Calculated properties

Ru substituting for Co at the Σ3 (112)[1-10] symmetric tilt grain boundary in fluorite CoSi2 (0.96 solute atoms per nm²) was studied in RPBE (remark: not checked against measurements), where its E_seg (best site, relative to the matching site in bulk CoSi2, negative if bound) equals -0.87 eV.